## β-Si3N4, point defect Vac_N, charge -2, spin 1/2, on the N site with 3 Si at a mean 1.74 Å, about Cs symmetry, nucleus: N with 3 Si at 1.70 to 1.83 Å, 1.83 Å from the atom with the most spin
hybrid DFT (HSE06) results
¹⁴N principal hyperfine coupling constant (smallest in magnitude): 41.2 MHz
nitrogen-14 hyperfine interaction tensor eigenvalue with the middle absolute value: 41.5 MHz
principal ¹⁴N hyperfine coupling constant of largest magnitude: 48.3 MHz
part of the ¹⁴N hyperfine constant a_iso due to core-electron spin polarization: -1.41 MHz